DFT results

TaCrAlC (P$\bar{3}$m1)
functional: LDA
electronic density of states near the Fermi level (within about 0.2 eV): 0.475 states/eV per atom

VWSi$_{4}$ (C2/m)
functional: LAK
electronic density of states near the Fermi level (within about 0.2 eV): 0.300 states/eV per atom